Simulation summary

compound; case; functional; remark; greatest depth of the Ar (below the host's highest atom, negative above it) [Å]; closest approach of the projectile to any Al atom [Å]; closest approach of the projectile to any O atom [Å]; greatest recoil energy of any of the slab's Al atoms [eV]; greatest recoil energy of any of the slab's O atoms [eV]
bare non-crystalline Al2O3; one impact of a neutral 25 eV Ar atom, at normal incidence, lateral offsets 0.79 Å from O (0.6 Å down from the top) and 0.88 Å from Al (1.2 Å down from the top), surface at 0 K; r2SCAN molecular dynamics; "one trajectory, not a mean; a learned potential made the glass"; 0.04; 1.62; 1.72; 6.29; 5.34